Simulation summary

| formula | symmetry | case | functional | remark | result |
|---|---|---|---|---|---|
| KCu2VSe4 | Ama2 | -1% biaxial strain in the (100) plane | DFT (PBE) | - | electron effective mass 2.72 m_e |
| tetragonal CoMnO$_{5}$Sr$_{2}$ | P4/mmm, tetragonal | - | DFT (PBE) | - | near-Fermi-level density of states (DOS, window half-width ≈ 0.2 eV) 0.667 states/eV per atom; spin polarization near E$_{F}$ -76.71 %; maximum local spin moment 2.946 μB |
| orthorhombic BCoFe | Amm2, orthorhombic | +3% uniaxial deformation along [100] | WC | - | near-Fermi-level density of states (DOS, window half-width ≈ 0.4 eV) 0.892 states/eV per atom; spin polarization near E$_{F}$ -33.59 %; maximum local spin moment 2.230 μB |
| orthorhombic ordered AlAs$_{0.75}$Sb$_{0.25}$ | Amm2, orthorhombic | lattice fixed to that of Ga$_{4}$As$_{3}$Sb | HSEsol | - | calculated E$_{g}$ (direct) 1.433 eV |
| hexagonal As$_{2}$BiPZn$_{3}$ | P$\bar{6}$m2, hexagonal | - | MACE-MPA-0 (machine-learned potential) | - | ΔE$_{f}$ 0.09 eV/atom |
| tetragonal Al$_{2}$LaO$_{6}$Y | I$\bar{4}$2m, tetragonal | +0.8% uniaxial deformation along [100] | DFT (PBE) | - | cell volume per atom 10.8 A^3/atom |
| lead monoxide | - | atomically thin sheet | MS2 | - | valence band maximum below the vacuum level 4.80 eV |
| monoclinic AlGa$_{2}$In$_{3}$P$_{6}$ | Cm, monoclinic | +2.25% biaxial strain parallel to (001) | HSE06@PBE | - | calculated band gap 1.70 eV |
| tetragonal NbRu$_{2}$Ti | P4/mmm, tetragonal | +2% biaxial strain parallel to (001) | DFT (PBEsol) | - | cell volume per atom 15.1 A^3/atom |
| Mg2ZrTiS6 | R3 | -3% uniaxial strain along [11-20], other dimensions held | PET-OMAD-S (machine-learned potential) | - | lowest zone-center optical phonon frequency (negative if imaginary) 94.61 cm⁻¹ |
| monoclinic ordered Ge$_{0.5}$Sn$_{1.5}$SiN$_{4}$ | C2, monoclinic | (001)-plane biaxial strain: +1.5%, cell clamped out of plane | SevenNet-l3i5 (machine-learned potential) | - | ΔE vs. the undeformed cell 6.276 meV per atom; average of the two in-plane principal stresses (tension taken as positive) 5.116 GPa |
| rhombohedral ordered Si$_{0.5}$Ge$_{0.4}$Sn$_{0.1}$ | R3m, rhombohedral | -0.8% biaxial strain parallel to (0001) | GFN1-xTB (tight binding) | - | cell volume per atom 23.5 A^3/atom |
| tetragonal La$_{2}$CH$_{2}$ | I$\bar{4}$m2, tetragonal | at a pressure of 2 GPa | LAK | - | cell volume per atom 25.4 A^3/atom |
| tetragonal Fe$_{9}$PdPt$_{2}$ | P4/mmm, tetragonal | - | DFT-LDA | - | ΔE$_{f}$ 0.04 eV/atom |
| tetragonal HfLa$_{2}$MnO$_{6}$ | P4/mmm, tetragonal | - | PBE+U | - | near-Fermi-level density of states (DOS, window half-width ≈ 0.2 eV) 0.298 states/eV per atom; spin polarization near E$_{F}$ 21.88 %; maximum local spin moment 4.267 μB |
| tetragonal AuPb$_{4}$Pd | I422, tetragonal | +1.2% biaxial strain parallel to (001) | EAM (force field) | doubtful: it relaxed to a cell whose proportions differ from the given one's by over 8% | cell volume per atom 26.0 A^3/atom |